First-principles data

Task: estimate the r²SCAN result for nickel aluminum germanide (Ni₂AlGe₃) (No. 115).
Answer: shear modulus of elasticity 53 GPa and Young modulus 140 GPa

Task: estimate the HSE result for Hf4CuN2 (Cmcm).
Answer: Λ at κ_cum/κ_L = 0.5 (HSE06 phonon BTE, 300 K) 51.3 nm and proportion of heat-carrying phonon scattering due to 4-phonon interactions at 300 K (Peierls-Boltzmann equation, HSE06 hybrid functional) 5.9 %

Q: What does r²SCAN, of the electrons alone, at long wavelengths give for double perovskite Ca₂InTaO₆?
A: The double refraction is 0.023 and the refraction index is 2.039.

Q: What does r²SCAN+rVV10 give for intermetallic Pd₅Au₂Sn (No. 139)?
A: The calculated bandgap energy is 0.00 eV.